Q: What does HSE06-D3(BJ)//r²SCAN+rVV10 give for the etch step (*Ge)2(*SiCl)SiCl + Cl2(g) → (*Ge)2SiCl2 + *SiCl2 (Cl2 breaking the Si-Si dimer bond; Ge in place of two of the site's Si neighbours) on Si(100)-(2×1):Cl with one Cl on each dimer atom (simulation cell with a 1.18 nm² cross-section parallel to the surface) (remark: not checked against measurements)?
A: The E_ads before reaction (negative = bound) is -0.19 eV and the energy of the product relative to the separated reactants is -1.56 eV.